Computed values

MgY2Ge2 (P4/mbm, tetragonal), Si-for-Ge substitution, Si doping level: 12.5%
functional: DFT-LDA
density of states within about 0.4 eV of the Fermi level: 0.334 states/eV per atom

LaRu3Si2 (P6/mmm, hexagonal), Ba-for-La substitution, 1/6 substitution
functional: RPBE
density of states within about 0.4 eV of the Fermi level: 0.555 states/eV per atom